Simulation summary

At the r2SCAN+rVV10 level, Cu/Cu(111), single adatom at a B-type step shows an energy at the step's foot relative to the terrace of -0.701 eV. At the LAK ΔSCF on r2SCAN geometries level, a Zn atom (neighbours O at 1.91, 1.99, 2.00 and 2.03 Å; nearest metal Zn at 2.76 Å; 2.0 Å from the defect) at an O vacancy (charge +2; the missing O was bonded to 2 In, 1 Ga and 1 Zn; nearest metals Zn at 2.0 Å, In at 2.3 Å, In at 2.4 Å, Ga at 2.5 Å and Ga at 2.7 Å) in amorphous phase of In-Ga-Zn-O with 4:2:3 cation stoichiometry (remark: not checked against measurements; a learned potential made the glass; without the cell's charged background, about 0.2 eV higher per unit of positive charge) shows a core-level Zn 2p binding-energy shift (relative to its element's mean in the defect-free film) of 0.47 eV. According to HSE06 ΔSCF on r2SCAN+rVV10 geometries, a Zr atom (in C8H26N4Zr; bonded to 4 N, and to 2 O of the surface) of reacted Zr(NMe2)4 (turned into C8H26N4Zr (with H2 from the slab, on O)) on α-cristobalite SiO2(101) with 4.9 single silanols per nm² (coverage 0.61 per nm²) (remark: its lab check passed, but had no case like this; its calibration, in a metal, may not carry over; other products may be lower; less sure for a transition metal in a compound) has a core-level Zr 3d5/2 binding energy (from the vacuum level of the adsorbate-free surface, calibrated to one measured line) of 186.98 eV. According to HSE, L12 MgAg<sub>3</sub> (remark: not checked against measurements) has a ballistic conductance per area (across the (001) plane) of 0.825 ×10¹⁵ S/m², a ballistic conductance per area (across the (110) plane) of 0.892 ×10¹⁵ S/m², a ballistic conductance per area (across the (111) plane) of 0.874 ×10¹⁵ S/m² and a ballistic conductance per area (mean over all planes) of 0.866 ×10¹⁵ S/m². According to PBEsol on r2SCAN+rVV10 geometries, anatase TiO2 with 5 Hf for Ti in 8 formula units (one quasi-random cell, stress-free, space group P2, the ideal anatase cell's axes a ≤ b) (remark: not checked against measurements) has a mean Born effective charge of O along a of -2.85 e, a mean Born effective charge of O along b of -2.85 e and a mean Born effective charge of O along c of -2.58 e. According to HSE06 on r2SCAN geometries, a Zn atom (neighbours O at 1.94, 1.97, 2.00, 2.23 and 2.45 Å; nearest metal Zn at 2.82 Å; 5.32 Å from the defect) at an O vacancy holding one H (charge 0; as H on metal; the missing O was bonded to 1 In, 1 Ga and 2 Zn; nearest metals Ga at 1.8 Å, Zn at 2.3 Å, In at 2.5 Å, Zn at 2.5 Å and Ga at 3.4 Å) in amorphous In-Ga-Zn oxide (In:Ga:Zn = 1:1:2) (remark: not checked against measurements; a learned potential made the glass; the isotropic part lacks core polarization; this form is never the stable one in HSE06) has an isotropic ⁶⁷Zn hyperfine coupling of 7.8 MHz, a principal ⁶⁷Zn hyperfine value (smallest in size) of 6.9 MHz, a principal ⁶⁷Zn hyperfine value (middle in size) of 7.3 MHz and a principal ⁶⁷Zn hyperfine value (largest in size) of 9.3 MHz. At the r²SCAN level, an O atom (bonded to 2 Ga and 1 Zn; to 3 Ga without the defect; 3.82 Å from the defect) at interstitial H (charge -1; as a hydroxyl; nearest metals Ga at 2.3 Å, Zn at 2.4 Å, Ga at 2.7 Å, Ga at 2.8 Å and Zn at 2.9 Å) in non-crystalline Ga-Zn oxide of metal composition Ga:Zn = 1:2 (remark: such values missed their lab check; a learned potential made the glass; metals trap two of the electrons, and in HSE06 such forms are almost never as stable as charge +1) shows a quadrupole coupling C_Q of ¹⁷O of 6.24 MHz and a field-gradient asymmetry η of 0.60. According to ωB97M-V//ωB97X-D3(BJ), the gas-phase dissociation ZnCl2(PMe3) → ZnCl(PMe3) + Cl (remark: not checked against measurements) has a bond dissociation energy at 0 K of 4.69 eV.